Calculated properties

Calculations on tetragonal Ta2 Te1 [No. 129] with vdW-DF3-opt2 yield a density of states within about 0.2 eV of the Fermi level of 0.702 states/eV per atom.
Calculations on B19 TiPt [Pmma] (+1.12% shear strain between [100] and [010]) with HSE06 hybrid DFT yield a density of states within about 0.2 eV of the Fermi level of 0.663 states/eV per atom, a mean Fermi velocity of 4.410 10⁵ m/s, an energy relative to the unstrained cell of 0.449 meV/atom and a shear stress of 0.835 GPa.
With r2SCAN meta-GGA, we obtain for orthorhombic C2 La1 Ru1 [No. 38] a density of states within about 0.2 eV of the Fermi level of 0.384 states/eV per atom, a mean Fermi velocity of 3.969 10⁵ m/s, a Drude plasma energy (mean over directions) of 3.508 eV and a resistivity times mean free path, ρλ (mean over directions) of 18.67 10⁻¹⁶ Ω m².
With DFT-LDA, we obtain for CdCuGe2P4 [I-4] a density of states within about 0.2 eV of the Fermi level of 0.476 states/eV per atom.